First-principles data

Task: estimate the r²SCAN+rVV10 result for a top Co atom (originally bonded to 5 O) carrying 2 Cl and 1 py (the surface has 2 H on its O atoms; py = pyridine) on adsorbate-free CoO(100) (1.42 nm² cell).
Answer: Bader charge of the Co atom 1.16 e, total Bader charge of the ligands -1.29 e, outward displacement of the Co atom 2.01 Å, length of the Co atom's shortest bond to the surface 1.90 Å and number of the Co atom's remaining bonds to the surface 1

Q: What does r²SCAN+rVV10 give for the added Co atom (originally bonded to 4 Cl) carrying 2 I (the surface has 2 Cl fewer) on CoCl₂(101̄4) with one added CoCl₂ unit (1.49 nm² cell)?
A: The Bader charge of the Co atom is 0.89 e, the total Bader charge of the ligands is -0.74 e, the outward displacement of the Co atom is 0.30 Å, the length of the Co atom's shortest bond to the surface is 2.20 Å and the number of the Co atom's remaining bonds to the surface is 2.